Computed values

trigonal Ti3Mo2Zr3C8 [P3m1, no. 156] by DFT-PBEsol → C33 179.3 GPa, C44 37.54 GPa, Poisson's ratio (Voigt–Reuss–Hill average) 0.436, polycrystalline longitudinal elastic wave velocity v_l 6.225 km/s, v_t (polycrystal) 2.091 km/s, Debye temperature from elastic wave velocities 294.6 K
tetragonal Mg2Zr2Al [I4/mmm, no. 139] by DFT-PBEsol → C33 114.0 GPa, C44 61.05 GPa, Poisson's ratio (Voigt–Reuss–Hill average) 0.267, polycrystalline longitudinal elastic wave velocity v_l 5.410 km/s, v_t (polycrystal) 3.052 km/s, Debye temperature from elastic wave velocities 368.5 K
hexagonal ScPtGa [P-62m, no. 189] by DFT-PBEsol → C33 138.1 GPa, C44 63.57 GPa, Poisson's ratio (Voigt–Reuss–Hill average) 0.339, polycrystalline longitudinal elastic wave velocity v_l 4.469 km/s, v_t (polycrystal) 2.204 km/s, Debye temperature from elastic wave velocities 287.1 K
tetragonal GaBP2 [P-4m2, no. 115] by DFT-PBEsol → C33 228.3 GPa, C44 100.4 GPa, Poisson's ratio (Voigt–Reuss–Hill average) 0.212, calculated Vickers hardness (empirical relation) 12.65 GPa, polycrystalline longitudinal elastic wave velocity v_l 7.742 km/s, v_t (polycrystal) 4.680 km/s
tetragonal Nb4CN2 [I-4m2, no. 119] by DFT-PBEsol → C33 569.9 GPa, C44 109.7 GPa, Poisson's ratio (Voigt–Reuss–Hill average) 0.270, polycrystalline longitudinal elastic wave velocity v_l 7.817 km/s, v_t (polycrystal) 4.392 km/s, Debye temperature from elastic wave velocities 637.1 K
tetragonal LaCuP [I4_1md, no. 109] by DFT-PBEsol → C33 209.7 GPa, C44 69.82 GPa, direction-averaged ω_p 2.982 eV, bare in-plane plasma frequency ω_p,ab 3.100 eV, Drude plasma energy ħω_p along the c axis 2.729 eV, direction-averaged resistivity scaling figure of merit (ρ_0λ) 18.93 10⁻¹⁶ Ω m²
Ag2CdSiTe4 [I-42m] by DFT-PBEsol → C33 59.82 GPa, C44 21.04 GPa, Poisson's ratio (Voigt–Reuss–Hill average) 0.358, polycrystalline longitudinal elastic wave velocity v_l 3.414 km/s, v_t (polycrystal) 1.605 km/s, Debye temperature from elastic wave velocities 172.0 K
rhombohedral ZnHfO3 [R-3, no. 148] by DFT-PBEsol → C33 222.5 GPa, C44 26.69 GPa, Poisson's ratio (Voigt–Reuss–Hill average) 0.391, polycrystalline longitudinal elastic wave velocity v_l 5.119 km/s, v_t (polycrystal) 2.169 km/s, Debye temperature from elastic wave velocities 323.9 K
Nb2Se [P4/nmm] by rVV10 → C33 72.42 GPa, C44 20.88 GPa, Poisson's ratio (Voigt–Reuss–Hill average) 0.274
rhombohedral V3Mo3Pd2 [R32, no. 155] by DFT-PBEsol → C33 330.4 GPa, C44 118.1 GPa, Poisson's ratio (Voigt–Reuss–Hill average) 0.336, polycrystalline longitudinal elastic wave velocity v_l 6.147 km/s, v_t (polycrystal) 3.058 km/s, Debye temperature from elastic wave velocities 421.2 K
tetragonal SrLa2Hg3 [P4/mmm, no. 123] by DFT-HSE06 → C33 69.60 GPa, C44 23.34 GPa, Poisson's ratio (Voigt–Reuss–Hill average) 0.287, polycrystalline longitudinal elastic wave velocity v_l 2.857 km/s, v_t (polycrystal) 1.562 km/s, Debye temperature from elastic wave velocities 165.5 K
PbTa2O6 [P4/mmm] by DFT-PBEsol → C33 401.9 GPa, C44 57.76 GPa, Poisson's ratio (Voigt–Reuss–Hill average) 0.312, polycrystalline longitudinal elastic wave velocity v_l 6.185 km/s, v_t (polycrystal) 3.236 km/s, Debye temperature from elastic wave velocities 448.9 K
tetragonal Sc2MgZn [P4/mmm, no. 123] by DFT-PBEsol → C33 65.80 GPa, C44 64.38 GPa, direction-averaged ω_p 2.917 eV, bare in-plane plasma frequency ω_p,ab 2.600 eV, Drude plasma energy ħω_p along the c axis 3.464 eV, direction-averaged resistivity scaling figure of merit (ρ_0λ) 15.38 10⁻¹⁶ Ω m²
tetragonal Mg2LaInSi [I4mm, no. 107] by DFT-PBEsol → C33 81.22 GPa, C44 34.11 GPa, direction-averaged ω_p 3.720 eV, bare in-plane plasma frequency ω_p,ab 3.296 eV, Drude plasma energy ħω_p along the c axis 4.449 eV, direction-averaged resistivity scaling figure of merit (ρ_0λ) 16.07 10⁻¹⁶ Ω m²
tetragonal Na2Ba2BiSb [P-4m2, no. 115] by PBE0 → C33 40.10 GPa, C44 7.75 GPa, Poisson's ratio (Voigt–Reuss–Hill average) 0.311, polycrystalline longitudinal elastic wave velocity v_l 2.869 km/s, v_t (polycrystal) 1.504 km/s, Debye temperature from elastic wave velocities 143.8 K
tetragonal AgCu2AsSe4 [I-42m, no. 121] by DFT-PBEsol → C33 77.86 GPa, C44 26.80 GPa, Poisson's ratio (Voigt–Reuss–Hill average) 0.365, polycrystalline longitudinal elastic wave velocity v_l 4.008 km/s, v_t (polycrystal) 1.848 km/s, Debye temperature from elastic wave velocities 220.5 K